First-principles data

Crystal; System; Functional; Remark; Lowest resonant phonon-scattering frequency, sharp or broad, from the scattering phase shifts [THz]
3C-silicon carbide; Cd-on-Si substitution (Cd_Si), charge +1, 3 unpaired electrons; r2SCAN + T-matrix; "not checked against measurements; the defect's scattering is probably a little low; a charged defect's resonance can depend on the cell's size; leaves out scattering by the defect's spin or reorientation"; 3.8